DFT results

rev-vdW-DF2 predicts that the SiH3Cl* → SiH3* + Cl* step on Ni/Si-terminated NiSi(111) carrying 1.9 preadsorbed acetylacetonate (acac) ligands per nm² (1.54 nm² cell, acac: acetylacetonate) (remark: getting through the layer probably has a higher barrier) has a breaking Si-Cl bond distance at the TS of 2.36 Å, an imaginary frequency of the transition state (magnitude, rigid slab) of 52 cm-1, a net Bader charge of the adsorbate at the transition state of -0.28 e and a ZPE correction to E_a,fwd of -0.05 eV.